{"formula": "bare Ru(0001) versus methylated amorphous SiO2 (a model of SiOCH), with 2.8 Si-CH3 and 1.4 OH per nm²", "case": "initial uptake of tricarbonyl(trimethylenemethane)ruthenium after the inhibitor 3-hexyne (100 Pa; a full layer wherever it stays), precursor at 10 Pa", "xc": "transition-state theory on rev-vdW-DF2//r²SCAN+rVV10 (no better than guessing on published processes)", "remark": "this method missed its lab check on sticking probabilities; first steps on ideal surfaces, not a film's selectivity; one patch of a glass that a learned potential made; the limits are for a further step that takes 1 s or no time; the slab may have a lower form; this approach missed its lab check on selectivity; uptake on Ru(0001) is rough; uptake on SiOCH may be too low", "lower limit of the common logarithm of the Ru(0001)-to-SiOCH uptake-rate ratio at 250 °C": -11.5, "lower limit of the common logarithm of the Ru(0001)-to-SiOCH uptake-rate ratio at 350 °C": -9.7, "log10(uptake rate on Ru(0001) / uptake rate on SiOCH) at 250 °C, upper limit": -9.1, "log10(uptake rate on Ru(0001) / uptake rate on SiOCH) at 350 °C, upper limit": -5.6}